When SiAs4Te8 (space group F-43m) is calculated with r2SCAN+rVV10, the energy of the cheapest swap of two unlike atoms is 0.66 eV.
We ran DFT (r2SCAN) on Al13Ir4 (space group C2/m) and found that its energy of the cheapest swap of two unlike atoms is 0.91 eV.
When huebnerite WMnO4 is calculated with r2SCAN+U, the energy of the cheapest swap of two unlike atoms is 3.27 eV.
When MgCa3Te4 (space group Cmmm) is calculated with DFT (r2SCAN), the energy of the cheapest swap of two unlike atoms is -0.07 eV.
We ran DFT (r2SCAN) on YMgPd (space group P-62m) and found that its energy of the cheapest swap of two unlike atoms is 0.78 eV.
When SrCu (space group P63/mmc) is calculated with r2SCAN+rVV10 (remark: another defect is cheaper), the energy of the cheapest swap of two unlike atoms is 3.55 eV.
We ran hybrid DFT (HSE06) on ZrSr4N4 (space group P-1) and found that its energy of the cheapest swap of two unlike atoms is 1.87 eV.
When GaCoFe3 (space group R-3m) (elements: metals) is calculated with DFT (r2SCAN), the energy of the cheapest swap of two unlike atoms is -0.12 eV.
When alpha-SnTe (elements: metals) is calculated with DFT (r2SCAN), the energy of the cheapest swap of two unlike atoms is 1.65 eV.
When GaFe5Ge2 (space group I4/mmm) is calculated with DFT (r2SCAN), the energy of the cheapest swap of two unlike atoms is -0.05 eV.
When Sn4PtRh2 (space group R-3m) is calculated with DFT (r2SCAN), the energy of the cheapest swap of two unlike atoms is 0.14 eV.
We ran hybrid DFT (HSE06) on CuYBaS3 (space group Cmcm) and found that its energy of the cheapest swap of two unlike atoms is 2.65 eV.